First-principles data

Compound; Symmetry; Case; Theory; Calculated E_g [eV]
TiSiC2; R3m; ε_[1-100] = -1%, uniaxial; PBE; 1.25